With r2SCAN+U, we obtain for ZnNiSnO(PO4)2 (#62) an average Bader charge of Zn of 1.44 e, an average Bader charge of Ni of 1.40 e, an average Bader charge of Sn of 2.69 e, an average Bader charge of P of 3.89 e and an average Bader charge of O of -1.48 e. Calculations on SrNi2GeP (#107) with r2SCAN yield an interband part of Im ε(ω) at a photon energy of 3 eV of 7.9 and an interband part of Im ε(ω) at a photon energy of 5 eV of 6.7. With r2SCAN, we obtain for CaAu4Al8Si (I4/mmm) a shortest Au–Si distance of 2.46 Å, a shortest Al–Si distance of 2.58 Å, a shortest Au–Al distance of 2.59 Å and a shortest Ca–Au distance of 3.24 Å. Calculations on Fe2Pd5Pt2 (#12) with r2SCAN yield a density of states at the Fermi level with spin-orbit coupling of 0.64 per eV per atom.